DFT results

Calculations on In substituting for Si in Hf2Si (space group I4/mcm) (1 in 8) with DFT-PBEsol yield a substitution energy of 2.52 eV.

Calculations on Hf substituting for Zr in ZrPt5Sb (space group P4/mmm) (1 in 4) with DFT-PBEsol yield a substitution energy of -0.11 eV.